Calculations on SrGa2PtO6 (R-3) with BEEF-vdW yield an atomic volume of 14.2 Å³/atom.
With rVV10, we obtain for YBrClI (P-1) an atomic volume of 30.5 Å³/atom.
Calculations on Hg4Zn3Te7 (R3m) (R3m order with 29% unlike pairs) with Stillinger-Weber (force field) yield an atomic volume of 31.3 Å³/atom.
With r²SCAN, we obtain for PdNi2InSb (P3m1) ((0001) biaxial strain, ε = +2%) an atomic volume of 16.8 Å³/atom.